rhombohedral LuAl₃O₆ [R3, no. 146]
functional: PBEsol
directional harmonic mean hole mass ⟨1/mh*⟩⁻¹: 2.368 m_e
G_VRH: 107.5 GPa
E_VRH: 273.4 GPa
C11: 386.9 GPa
C12: 167.6 GPa
C13: 101.8 GPa